HSE06 hybrid DFT gives the carbon interstitial (C_i) in the vicinity of the SiO$_{2}$–4H-SiC(11$\bar{2}$0) interface (1.3 Å into the amorphous SiO2 from interface 2, bonded to 1 C + 1 H + 1 O + 1 Si at charge +2, bonded to 1 O + 2 Si at charge -2) (remark: one site in one model; one charge is only metastable; includes a wider rearrangement of the stack; this method missed its lab check) a vertical level above valence band of 4H-SiC (charge -2 to -1) of 3.00 eV, a relaxation energy after the vertical transition (charge -2 to -1) of 0.82 eV and a mass-weighted displacement ΔQ between the charge states (-1/-2) of 1.5 amu^½ Å.